Simulation summary

Ti2Fe [I4/mmm], +1% biaxial strain in the (110) plane by PBEsol -> V/N 13.8 Å^3/atom